Computed values

Task: estimate the ωB97M-V/SMD//B3LYP-D4 result for the aqueous cleavage of the Si-O bond of Si(OH)3-OSi(OH)F2 (a cluster model of SiO2) by HF (3 further explicit waters, etchant at 1 mol/L, associative path) (remark: this method missed its lab check).
Answer: Gibbs free energy of activation ΔG‡ at 25 °C for the greatest climb from the reactants or any previously reached minimum 37.0 kJ/mol, log₁₀(k<sub>TST</sub>/s⁻¹) per bond (25 °C, [etchant] = 1 M) 6.3 and base-10 logarithm of the second-order rate constant per bond in L/(mol·s) from the Eyring equation at 25 °C and infinite dilution 6.3

Task: estimate the RPBE on r2SCAN geometries result for Cu interstitial in a-Ru<sub>72</sub>B<sub>28</sub> (initial guess: largest voids, structure relaxed, mean across sites) (remark: not checked against measurements; a learned potential made the glass).
Answer: formation energy with μ_Cu = E(bulk Cu) 1.04 eV and transition-state solution energy for the easiest hop, relative to bulk copper 2.65 eV